Crystal, Symmetry, System, Functional, Remark, Result
Ca3Mn(SO4)2(OH)6·3H2O, P6_3/mmc, -, r2SCAN+U, -, "rms displacement at 298 K (S, c) 0.074 Å; rms displacement at 298 K (S, perpendicular to c) 0.089 Å; rms displacement at 298 K (O, c) 0.100 Å; rms displacement at 298 K (O, perpendicular to c) 0.122 Å"
CH2N4, P1, -, r2SCAN+rVV10, -, isochoric specific heat at 298 K 0.951 J/(g K)
La3CuGeSe7, P6_3, -, r2SCAN and r2SCAN+rVV10, -, static dielectric constant 16
ZrVO4F, C2/m, -, r²SCAN, -, mean phonon frequency (Zr) 213 cm-1; mean phonon frequency (V) 436 cm-1; mean phonon frequency (O) 433 cm-1; mean phonon frequency (F) 290 cm-1
YPSe3S, P-1, -, r2SCAN with spin–orbit coupling, -, undoped Seebeck coefficient with scattering by density of states (900 K) -681 μV/K
ScGeMoO6, P4_2nm, T = 600 K, r2SCAN+U, -, frequency below which heat is carried (50%) 92 cm-1; frequency below which heat is carried (90%) 261 cm-1
alpha-Hg3S2Cl2, -, -, r2SCAN+rVV10, -, mean on site force constant (Hg) 110 N/m; mean on site force constant (S) 145 N/m; mean on site force constant (Cl) 36 N/m
MgSc2S4, Fd-3m, -, HSE, -, electronic permittivity 5.36; refractive index 2.31; birefringence 0.000; reflectance below the gap 0.157; electronic polarisability 21.4 Å³ per formula unit
HfFe6Ge6-type LuV6Sn6, -, -, PBEsol with spin–orbit coupling, -, plasma energy 1.8 eV; root mean square Fermi speed 0.29 ×10⁶ m/s; coupling weighted logarithmic mean phonon energy 10 meV; coupling weighted root mean square phonon energy 18 meV; lambda times mean square phonon energy 76 meV²; phonon energy below which half of lambda lies 11 meV
Bi3TiSbO9, P2_1, -, r²SCAN, signs depend on the cell's orientation, piezoelectric stress coefficient (e34) -0.42 C/m²; piezoelectric stress coefficient (e36) 0.18 C/m²
Ba2Mn2OSe2F2, I4/mmm, -, r²SCAN, -, formation energy -2.6 eV per atom
orthorhombic CaGe2O5, -, -, r²SCAN, -, band gap's slope at 300 K (by thermal expansion) -0.24 meV/K; band gap's zero point shift (by thermal expansion) -89 meV; band gap's shift at 300 K (by thermal expansion) -127 meV
Mn2VS6, C2/m, T = 300 K, r2SCAN+rVV10, "metallic, and in good metals electrons carry most of the heat; the lattice part leaves out scattering by electrons, so may be too high", lattice thermal conductivity (a) 3.8 W/(m K); lattice thermal conductivity (b) 5.2 W/(m K); lattice thermal conductivity (c) 2.7 W/(m K)
YTiSbO6, P312, -, r²SCAN, -, elastic constant (C11) 305 GPa; elastic constant (C12) 142 GPa; elastic constant (C13) 107 GPa; elastic constant (C33) 191 GPa; elastic constant (C44) 81.4 GPa; elastic constant (C15) 24.1 GPa
CsZn2(BO3)Cl2, R32, -, r²SCAN, -, highest phonon frequency 1330 cm-1; highest longitudinal phonon frequency at gamma 1313 cm-1; mean phonon frequency 347 cm-1; Debye temperature of the mean phonon frequency 666 K; widest phonon gap 284 cm-1; zero point energy 64.6 meV/atom
Mg2GeS4, I-42m, T = 600 K, r²SCAN, -, lattice thermal conductivity within one 100 nm grain (a) 2.2 W/(m K); lattice thermal conductivity within one 100 nm grain (b) 2.2 W/(m K); lattice thermal conductivity within one 100 nm grain (c) 2.8 W/(m K)